Crystal & Space group & Case & Functional & Result \\
\hline
zirconium cobalt palladium germanide Zr$_2$CoPd$_3$Ge$_3$ & Amm2, orthorhombic & - & GGA-PBEsol & energy of formation -0.66 eV/atom \\
CdZrF6 & P-31c & -1% biaxial strain in the (0001) plane & GGA-PBEsol & volume 16.1 Å³/atom \\